Calculated properties

We ran DFT (r2SCAN) on α-Ga2O3 (R-3c) with 1.56 % of the Ga atoms substituted by In, i.e. 6.5×10²⁰ In per cm³ (regularly spaced neutral dopants, constrained to the pristine r2SCAN cell, no SO coupling) (remark: not checked against measurements) and found that its dopant-induced VB edge shift (host-core reference) is -0.002 eV, its remaining spectral weight at the top of the valence band is 99 %, its indium character of the valence band edge is 0.8 %, its change in CBM energy due to doping, with the host atom cores as reference is 0.002 eV, its retained spectral weight at the conduction band minimum (CBM) is 100 % and its CBM weight on In is 1.5 %.

We ran HSE06-D3(BJ) on r2SCAN+rVV10 geometries on a bilayer of MoSSe (Se-Mo-S from the bottom) on MoSSe (S-Mo-Se from the bottom) in AbA BcB stacking (at -4% biaxial strain, sites lettered from the bottom, anions in capitals) (remark: not checked against measurements) and found that its dipole potential step (upper vacuum relative to lower vacuum) is -21.4 mV.

When the (V(O)–Mg(Hf)) defect complex in ordered Hf0.5Zr0.5O2 in Pc (O site, 2 Hf + 1 Zr neighbours at a mean 2.11 Å, net moment 0 μB at charge +2 and 1 μB at charge +1) is calculated with hybrid DFT (HSE06) (remark: one charge is never the lowest (negative U); one vibration describes it poorly; the host also self-traps holes; such barriers missed their lab check, and real ones can be far lower), the Eb,p (classical, CC diagram, q = +1 before capture) is 0.56 eV.

When the reaction Sc(Me-amd)3* → Sc(CH3NC(CH3)NCH2)(Me-amd)2* + H* on Al/Sc-terminated Al3Sc(111) precovered with 3.4 C2H5 per nm² (2.03 nm² cell, Me-amd: N,N'-dimethylacetamidinate) is calculated with r2SCAN+rVV10//rev-vdW-DF2 (remark: the same calculation in rev-vdW-DF2 missed its lab check on clean surfaces' barriers), the activation energy from the adsorbed reactant is 1.07 eV, the transition-state energy relative to the gas-phase reactant is -0.36 eV and the transition-state energy relative to that on the clean surface, both referenced to the gas phase is 1.35 eV.

When a short-circuited Mo(110)/wurtzite Al0.67Sc0.33N(0001)/Mo(110) capacitor (8 cation planes thick, ordered alloy with zigzag chains of the rarer cation, bcc Mo strained to fit the film, single domain, with Ga in place of all the outermost cations at its top interface, polarized toward the top interface, at the interface that the polarization points away from) is calculated with r2SCAN+rVV10 (remark: not checked against measurements), the interfacial N–Mo contact density (N in the film, Mo in the electrode) is 20.5 per nm², the shortest N(film)–Mo(electrode) distance is 2.06 Å, the ⟨d⟩ of N(film)–Mo(electrode) contacts is 2.34 Å, the interfacial Al–Mo contact density (Al in the film, Mo in the electrode) is 13.3 per nm², the shortest Al(film)–Mo(electrode) distance is 2.66 Å and the ⟨d⟩ of Al(film)–Mo(electrode) contacts is 2.92 Å.

When a free-standing 1.03 nm diameter [10-10] nanowire of trigonal Al3Pt2 in P-3m1 (Al22Pt16 per period, 38 atoms in total) is calculated with RPBE on rescaled r2SCAN geometries (remark: not checked against measurements), the formation energy per atom relative to the bulk compound at 0 K (chemical potential of excess atoms taken from platinum metal) is 0.551 eV/atom and the excess energy per unit nominal surface area at 0 K with metallic platinum as the reference for surplus atoms is 1.39 J/m^2.

When an O atom (bonded to 2 In and 2 Zn; 2.61 Å from the defect) at an O vacancy with one H 2.9 Å away (charge -1; as H on metal; the missing O was bonded to 1 In and 3 Zn; the metals nearest to the vacant site are Zn at 1.5 Å, Zn at 1.6 Å, Zn at 1.9 Å, In at 2.7 Å and In at 2.9 Å) in amorphous InZnO_x (In/Zn = 1/2) is calculated with LAK on r2SCAN geometries (remark: such values missed their lab check; a learned potential made the glass; metals trap two of the electrons, and in HSE06 such forms are almost never as stable as charge +1), the ¹⁷O C_Q is 1.76 MHz.

We ran r2SCAN ΔSCF on r2SCAN+rVV10 geometries on a surface Al atom (bonded to 6 Ni and 4 Al, and to Mg of the adsorbate; 0.1 Å below the adsorbate-free surface's top heavy atom) beside adsorbed MgCp2 (with a ligand detached from its metal) on pristine NiAl (110) facet (surface concentration Γ = 1.08 nm⁻²) (remark: its lab check passed, but had no case like this; partly dissociated, with a bond stretched by over 18%; its calibration, in a metal, may not carry over) and found that its BE(Al 2p3/2) relative to the Fermi edge with single-line experimental calibration is 72.28 eV.

When a Co(Ga) center in cubic ordered Ga0.25Al0.75P in P-43m (ordered compound, μi set to the pure elements) is calculated with hybrid DFT (HSE06) (remark: a hybrid suits this metal reservoir poorly; not checked against measurements), the defect formation energy E^f for a mid-gap Fermi level is 0.84 eV, the q minimizing the formation energy E_f(q) at EF = Eg/2 above the VBM is -1 e, the formation energy at the VBM for charge state +1 is 1.62 eV, the formation energy at the VBM for charge state 0 is 1.67 eV and the formation energy at the VBM for charge state -1 is 1.99 eV.

We ran PBEsol ΔSCF on HSE06 geometries on an O atom (bonded to 2 Si at 1.61 to 1.65 Å with an angle of 153°; 3.5 Å from the defect's centre; 0.4 Å into the amorphous SiO2 from the interface) at a Si dangling bond (backed by three Si) (charge 0; spin moment 1 μB; 0.8 Å into the Si from the interface) in a stack of SiO2 on Si(001) (remark: atoms' shifts narrowly missed their lab check; one small model of the interface) and found that its initial-state term of the O 1s XPS chemical shift, measured from the mean peak position within the amorphous SiO2 layer of the model without the defect is 0.03 eV and its core-hole screening part of the oxygen 1s XPS peak shift from the mean position inside the defect-free amorphous SiO2 layer is -1.06 eV.

We ran DFT (r2SCAN) on an O atom (bonded to 1 In, 1 Ga and 1 Zn; to 2 Ga and 1 Zn without the defect; 2.79 Å from the defect) at interstitial H (charge +1; as a hydroxyl; nearest metals Ga at 2.3 Å, In at 2.5 Å, Zn at 2.5 Å, In at 2.8 Å and In at 3.4 Å) in InGaZnO4 (amorphous) (remark: not checked against measurements; a learned potential made the glass; includes a lasting rearrangement of the glass; without the cell's charged background, about 0.2 eV higher per unit of positive charge; with the core hole its sign may differ) and found that its initial-state oxygen 1s core-electron binding energy minus its mean value in the film without defects is -0.54 eV and its initial-state O 1s core-level binding energy shift relative to the same atom in the defect-free structure is -0.39 eV.

We ran rev-vdW-DF2 on O3 adsorbed on Ru(0001) precovered with 3.1 Me-amd per nm² (1.59 nm² cell, Me-amd: N,N'-dimethylacetamidinate) (remark: this method missed its lab check on clean surfaces; includes a transfer of charge that depends on the cell, and is probably overstated; an adsorbed state may be short-lived; only a state on top of the layer, and a chemisorbed one may have been missed; it may split as it lands) and found that its surface binding energy of the adsorbate, Eb (negative if bound) is -1.70 eV.

When an O vacancy close to the interface of a HfO2/SiO2 gate stack on Si0.75Ge0.25(001) biaxially strained to match Si (interface 1 (upper Si0.75Ge0.25(001) against SiO2) + 2.8 Å into a-SiO2, site with 2 bonded Si) is calculated with DFT (r2SCAN) (remark: one site in one model; shallow levels aren't counted), the stable charge from the valence band maximum to the conduction band minimum of Si0.75Ge0.25 is 0.00 e.

We ran rev-vdW-DF2//r2SCAN+rVV10 on the reaction Al* + SnCl4(g) → [1 Sn in Al's place, with 1 Cl adsorbed]* + AlCl3(g) at a top Al atom (originally bonded to 3 O) on clean (0001)-oriented α-Al2O3 slab (1.37 nm² supercell) (remark: not checked against measurements) and found that its conversion energy ΔE_conv is 0.68 eV.

When BP:Ge (F-43m, [Ge] = 2.7×10²¹ cm⁻³, 6.25% of the P sublattice) (regularly spaced neutral dopants, constrained to the pristine r2SCAN cell, no SO coupling) is calculated with HSE06 on r2SCAN geometries (remark: this method missed its lab check), the m*_opt (holes) is 0.443 m_e and the ħω_p is 2.89 eV.

When S trapped at a vacancy of N in cubic WN in Pm-3m is calculated with DFT (r2SCAN) (remark: not checked against measurements; the lowest interstitial has a host atom off its site, which may take a high barrier to reach; in the undisturbed crystal it would dissolve less, bind to vacancies more strongly and perhaps move faster), the log10 of the vacancy concentration per host atom required to trap 50% of the S at 100 °C is -44.5, the log10 of the vacancy concentration per host atom required to trap 50% of the S at 400 °C is -24.5 and the log10 of the vacancy concentration per host atom required to trap 50% of the S at 800 °C is -15.2.

When gaseous W(C6H6)(CO)2 (name: (benzene)dicarbonyltungsten) is calculated with binary-encounter-Bethe (BEB) theory on Hartree-Fock orbitals with an ωB97M-V threshold (remark: not checked against measurements), the electron-impact total ionization cross section (TICS) at 8 eV is 0.680 Å².

We ran DD-PBE0 on HSE06 geometries on a Tc(Al) center in w-AlN (charge -2, spin 2, about Cs symmetry, nucleus: Al with 4 N at 1.81 to 1.92 Å, 3.27 Å from the atom with the most spin, mean of 2 alike) (remark: the isotropic part lacks core polarization) and found that its isotropic hyperfine parameter a for ²⁷Al is 3.17 MHz and its ²⁷Al dipolar hyperfine coupling b (A∥ = a_iso + 2b) is -0.38 MHz.

When BP:Se (F-43m, [Se] = 1.3×10²¹ cm⁻³, 3.12% of the P sublattice) (regularly spaced neutral dopants, constrained to the pristine r2SCAN cell, no SO coupling) is calculated with HSE06 on r2SCAN geometries (remark: not checked against measurements), the carrier group velocity at the Fermi surface divided by that of the pristine host band, corrected for the array's zone folding is 0.96, the unfolded spectral weight at the Fermi level is 85 %, the Se band character at EF is 4.9 % and the percentage contribution of the replaced atom to the undoped band at the Fermi level is 1.9 %.

We ran RPBE on cubic TaC in Fm-3m (tensile loading in the [110] direction, uniaxial stress state) (remark: past the first instability in r2SCAN) and found that its σ_true (tension, ε = 40%) is 56.8 GPa and its σ_true (tension, ε = 42.5%) is 55.7 GPa.

When interstitial Al in orthorhombic Sb2Se3 in Pnma is calculated with DD-RSH-CAM (remark: this charge state isn't settled), the nearest-neighbour Al–Se distance, charge state +3 is 2.36 Å and the nearest-neighbour Al–Se distance, charge state +1 is 2.36 Å.

We ran rev-vdW-DF2 on the reaction AlH2(CH2CHCH2)* → AlH(CH2CHCH2)* + H* on Al-terminated Ni2Al3(10-11) (remark: this method puts whole depositions too far uphill) and found that its ΔrE for separately adsorbed species is -0.23 eV.

When an O vacancy near the interface of SiO2 on Si3N4 (model 2) (0.6 Å from interface 1 in a-SiO2, coordinated by 2 Si) is calculated with DFT (r2SCAN) (remark: one site in one model; the same calculation in HSE06 missed its lab check), the (+2/0) charge transition level above the a-Si3N4 VBM is 0.10 eV and the (0/-1) charge transition level above the a-Si3N4 VBM is 2.71 eV.

We ran harmonic transition-state theory on rev-vdW-DF2 on the SiCl3–Cl bond-breaking step SiCl4* → SiCl3* + Cl* on Si-terminated Mo3Si(110) with 3.0 CO nm⁻² preadsorbed (supercell area of 1.35 nm²) (remark: this method missed its lab check on clean surfaces' barriers; any barrier to entering the layer is left out; DFT didn't follow the whole path; may be too fast, as any rise to the separated fragments isn't counted) and found that its decadic logarithm of the reactive sticking coefficient at 300 °C in the absence of blocking by the layer is -2.8.

When the (Y(Hf)–Ta(Hf)) defect complex in m-HfO2 (q = +1, S = 1/2, approximately C1 symmetry) is calculated with hybrid DFT (HSE06), the total spin-up minus spin-down population of the Hf atoms is -0.03 electrons, the total spin-up minus spin-down population of the O atoms is 1.04 electrons, the total spin-up minus spin-down population of the Ta atoms is 0.00 electrons and the total spin-up minus spin-down population of the Y atoms is 0.00 electrons.

When AlP:Ge (F-43m, N_Ge = 3.8×10²⁰ cm⁻³, 1.56% of P sites) (periodic impurity array (q = 0), undoped r2SCAN latt. params., site sym. 3m, w/o SOC) is calculated with LAK on r2SCAN geometries (remark: not checked against measurements; another form is close in energy, and other methods may prefer it), the change in CBM energy due to doping, with the host atom cores as reference is 0.009 eV, the retained spectral weight at the conduction band minimum (CBM) is 100 %, the CBM weight on Ge is 0.6 % and the CBM spin splitting (minority − majority) is 0.004 eV.

When the (F(i)–Mg(Si)) defect complex in 4H-SiC (4H polytype, charge +1, spin 1, on the quasi-cubic site of Si, about Cs symmetry, nucleus: Mg with 1 F at 1.78 Å, 4 C at 2.03 to 2.23 Å and 3 Si at 2.55 to 2.58 Å, part of the defect, 2.12 Å from the atom with the most spin) is calculated with PBEsol on HSE06 geometries, the magnesium-25 quadrupole coupling constant eQV_zz/h is 3.63 MHz and the Voronoi spin population of the atom is 0.080 electrons.

When interstitial H in amorphous In-Ga oxide (In:Ga = 1:2) (180-atom sample no. 1, Fermi level at the conduction band minimum, against ½H2) is calculated with DFT (r2SCAN) (remark: a learned potential made the glass; the activation energy is too high, to judge by measurements), the E_form,min + E_mig (long-range), charge +1 is 0.30 eV.

We ran LC-ωPBE-D3(BJ)/SMD//B3LYP-D4 on the aqueous cleavage of the Si-O bond of Si(OSiH3)2(O⁻)-OSiH3 (a cluster model of SiO2 in an alkali) by HF (3 extra explicit H2O, [etchant] = 1 M, associative pathway) (remark: this method missed its lab check) and found that its ΔG of the reactant complex vs. separated reactants (25 °C) is -34.8 kJ/mol, its first transition-state free energy referenced to the reactants at infinite separation (silicon–fluorine bond formation, 25 °C) is -8.3 kJ/mol, its G(adduct intermediate) − G(separated reactants) at 25 °C is -26.9 kJ/mol, its ΔG(isolated reactants → transition state 2) for cleavage of the Si–O bond at 25 °C is 22.3 kJ/mol and its Gibbs free energy change from the separated reactants to the product complex at 25 °C is -23.2 kJ/mol.

When the band of the Si-O stretch of O bonded to Hf and Si (mixed with the Hf-O stretch of O bonded to Hf and Si; one mode per cell) at the reacting site after the step O-HfCl3* + MeOH → O-HfCl2(OMe)* + HCl (earlier: HfCl4 binds at O-H and loses Cl as HCl) on (101) surface of α-cristobalite SiO2 with 4.9 Q³ silanols/nm² (1.6 nm² surface cell) is calculated with DFT-PBEsol (remark: such values missed their lab check in r2SCAN+rVV10; the product may have lower forms), the harm. freq. is 1008 cm-1.

When the aqueous cleavage of the Si-O bond of Si(OSiH3)2(CH3)-OSiH3 (a cluster model of a low-k organosilicate) by water (helped by acetic acid) (3 extra explicit H2O, [etchant] = 1 M, associative pathway) is calculated with ωB97M-V/SMD//B3LYP-D4 (remark: this method missed its lab check; the change with temperature is unreliable), the ΔG‡(80 °C, largest rise from reactants or any earlier minimum) is 108.7 kJ/mol and the log10 of the per-bond transition state theory rate in s⁻¹ at 80 °C in 1 M etchant is -3.2.

We ran HISS on an O vacancy with added H near the interface of amorphous Al2O3 on β-Ga2O3(-201) (6.0 Å into the β-Ga2O3 from interface 1) (remark: one site in one model; shallow levels aren't counted; the passivant doesn't stay bonded at the defect; its depth differs with its charge) and found that its lowest-formation-energy charge state, EF at VBM of β-Ga2O3 is 3 e and its lowest-formation-energy charge state, EF at CBM of β-Ga2O3 is 1 e.